Calculated properties

Crystal; Space group; Functional; Result
Tl3V2Cl9; Cm; r2SCAN+U+rVV10; J_s 0.066 T
Mg1 S8 Ti4; R3̄m; r²SCAN; "J_s 0.042 T; spin polarization at E_F 5 %"
Mg1 Np3 O12 Tl2; P1̄; r2SCAN+U; J_s 0.037 T
Ag5 Cu2 F12; C2/m; r²SCAN; "J_s 0.17 T; spin polarization at E_F -19 %"
Fe3 Ga1 N1; Cmcm; r²SCAN; "J_s 0.51 T; spin polarization at E_F -21 %"
Ca5 Ga2 Si1; I4/mcm; r²SCAN; "J_s 0.042 T; spin polarization at E_F 22 %"
Cs3 Pu3 S8 Sb1; R3̄m; r2SCAN+rVV10; "J_s 0.35 T; spin polarization at E_F 100 %"
Mn1 Pu2 Se6 Tl3; C2/m; r2SCAN+rVV10; "J_s 0.49 T; spin polarization at E_F 100 %"
Ac1 B4 O12 V3; R3; r2SCAN+U; J_s 0.33 T
Co5 Ni3; I4̄m2; r²SCAN; "J_s 1.55 T; spin polarization at E_F -64 %"
Co12 Y1; I4/mmm; r²SCAN; "J_s 1.55 T; spin polarization at E_F -63 %"
Fe12 Hf2 P7; P6̄; r²SCAN; "J_s 0.015 T; spin polarization at E_F -55 %"
Ir3 Ni5; P4/mmm; r²SCAN; "J_s 0.47 T; spin polarization at E_F -59 %"
As3 Cr3 K2; Amm2; r²SCAN; "J_s 0.16 T; spin polarization at E_F -21 %"
As1 Cr1 Hg1 O6; P312; r2SCAN+U; "J_s 0.11 T; spin polarization at E_F 100 %"
Ca2CoNpO6; P21/c; r2SCAN+U; J_s 0.37 T